Q: What does DFT-r2SCAN give for Ir substituting for Hf in Co2HfSi2 (I4/mmm) (1 in 5)?
A: The a is 3.700 Å, the lattice constant c is 9.585 Å, the average distance from the dopant site to its 16 nearest neighbors is 2.987 Å and the relative change in volume per atom is 0.397 %.

Q: What does DFT-r2SCAN give for Fe at the vanadium position in scheelite-type YVO4 (#88) (sublattice concentration 1/4)?
A: The a is 5.035 Å, the lattice constant c is 11.18 Å, the average distance from the dopant site to its 4 nearest neighbors is 1.725 Å and the relative change in volume per atom is -0.179 %.

Q: What does DFT-r2SCAN give for Cl2 K1 Rb1 (#225)?
A: The a is 7.715 Å.

Q: What does DFT-r2SCAN give for vanadium at the Hf position in Ba3 Hf2 O7 (#139) (sublattice concentration 1/4)?
A: The a is 4.129 Å, the lattice constant c is 21.53 Å, the average distance from the dopant site to its 6 nearest neighbors is 1.986 Å and the relative change in volume per atom is -2.623 %.

Task: estimate the DFT-r2SCAN result for InCoF6 (R-3).
Answer: a 5.101 Å and lattice constant c 13.91 Å

Task: estimate the DFT-r2SCAN result for Pd5 Zn3 (#65).
Answer: a 6.812 Å, b 8.235 Å, lattice constant c 4.087 Å, ρ 10.55 g/cc, mean NN distance 2.618 Å and mean nearest-neighbour (NN) distance of zinc for a coordination number of 12 2.752 Å

Task: estimate the DFT-r2SCAN result for Pd1 Rh2 Zn3 (#123).
Answer: a 3.002 Å, lattice constant c 8.976 Å, ρ 10.44 g/cc, mean NN distance 2.582 Å and shortest interatomic contact 2.568 Å

Task: estimate the DFT-r2SCAN result for Sb substituting for Ti in baddeleyite-type TiO2 (P21/c) (1 in 8).
Answer: a 4.854 Å, b 4.888 Å, lattice constant c 5.093 Å, average distance from the dopant site to its 7 nearest neighbors 2.066 Å and relative change in volume per atom 2.628 %